DFT results

| Crystal | Symmetry | Case | Method | Remark | Formation enthalpy [eV atom⁻¹] | experimental value |
|---|---|---|---|---|---|---|
| tetragonal GaIn2As2Sb | I-4m2, #119 | - | PBEsol | - | -0.1 | - |
| cubic Ta3AlC | Pm-3m, #221 | - | PET-OMAD-S (machine-learned potential) | - | -0.3 | - |
| orthorhombic GaInSb2 | C222, #21 | - | PBEsol | - | 0.0 | - |
| tetragonal Nb2Si2C3 | I4/mmm, #139 | - | PBEsol | - | 0.3 | - |
| KLaTe2 | R-3m | - | PBEsol | - | -1.4 | - |
| Ag2Sn | Fm-3m | - | MACE-MPA-0 (machine-learned potential) | - | 0.1 | - |
| tetragonal NbRuPtTi | P4mm, #99 | - | PET-MAD-S 1.6 (machine-learned potential) | - | -0.6 | - |
| TaVN | P3m1 | - | r²SCAN | - | -0.9 | - |
| trigonal TiMoGe | P3m1, #156 | - | PET-OMat-S (machine-learned potential) | - | 0.0 | - |
| orthorhombic Sr2PdO3 | Immm, #71 | - | TPSS | - | -2.1 | - |
| orthorhombic MoWSi4 | Cmmm, #65 | - | PBEsol | - | -0.5 | - |
| tetragonal Tl2InGaSe4 | I-42m, #121 | - | PBEsol | - | -0.5 | - |
| tetragonal ScIrSi3 | I4mm, #107 | - | AM05 | - | -0.7 | - |
| tetragonal ScAlN2 | P4/nmm, #129 | - | r²SCAN | - | -1.7 | - |
| hexagonal IrPt | P-6m2, #187 | - | PET-OMat-S (machine-learned potential) | - | 0.2 | - |
| trigonal Al3P2Sb | P3m1, #156 | - | PBEsol | - | -0.3 | - |
| cubic Al3GaP4 | P-43m, #215 | - | PBEsol | - | -0.5 | - |
| YB6 | Pm-3m | - | LDA | - | -0.4 | - |
| ZnTe | F-43m | - | rSCAN | doubtful: it includes the strain energy of another functional's geometry | -0.6 | formation enthalpy = -120 kJ/mol (zincblende (B3), 298 K) |
| orthorhombic TaW2MoC4 | Pmm2, #25 | - | PBEsol | - | -0.2 | - |
| tetragonal TiWCN | P4/mmm, #123 | - | PBE | - | -0.6 | - |
| CdZn3O4 | P-43m | - | PBE+D3(BJ) | - | -1.4 | - |
| tetragonal IrCuAl4 | I422, #97 | - | PBE | doubtful: it includes the strain energy of another functional's geometry | -0.4 | - |
| Ga3Pt | Pm-3n | - | LDA | - | -0.3 | - |
| NbC | Cmcm | - | r²SCAN | - | -0.3 | NbC (Fm-3m): formation enthalpy = -138.9 kJ/mol (298 K) |
| tetragonal MoCu | P4/mmm, #123 | - | PBE | - | 0.2 | - |
| AlB2-type TaB2 | P6/mmm | - | PBEsol | - | -0.7 | formation enthalpy = -209.3 kJ/mol (298 K) |
| cubic LuTiRu2 | Fm-3m, #225 | - | PET-OMAD-S (machine-learned potential) | - | -0.5 | - |
| cubic ZrSc3N4 | Pm-3m, #221 | - | PBEsol | - | -2.1 | - |
| defect chalcopyrite HgGa2Te4 | I-4 | - | r²SCAN | doubtful: it includes the strain energy of another functional's geometry | -0.4 | - |
| tetragonal WMoN | I41md, #109 | - | optB88-vdW | - | -0.3 | - |
| wurtzite indium(III) antimonide | - | Cmc21 symmetry before relaxation | PBE | - | -0.1 | InSb (F-43m): formation enthalpy = -30.5 kJ/mol (298.15 K) |